Computed values

r2SCAN gives the As<sub>Ta</sub> defect in Aurivillius-phase SrBi<sub>2</sub>Ta<sub>2</sub>O<sub>9</sub> (Cmc2<sub>1</sub>, #36) (remark: this charge state isn't settled) a Bader charge on As for defect charge state q = +2 of 2.87 e. r2SCAN predicts that the As<sub>O</sub> defect in HfO<sub>2</sub> (Pca2<sub>1</sub>, #29) (at the 4a Wyckoff position with 3 Hf + 1 O neighbours, average distance 2.21 Å) has a Bader charge on As for defect charge state q = +7 of 2.89 e.